Computed values

## amorphous InGaZnO4 (a-InGaZnO4), Zn atom (bonded to 5 O; to 4 O without the defect; 3.75 Å from the defect) at an O vacancy holding one H (charge +1; as H on metal; the missing O was bonded to 2 In and 2 Zn; nearest metals In at 2.0 Å, Zn at 2.2 Å, Zn at 2.2 Å, In at 2.6 Å and Zn at 3.2 Å)
LAK on r2SCAN geometries results
remark: such values missed their lab check; a learned potential made the glass
C_Q(⁶⁷Zn): 22.2 MHz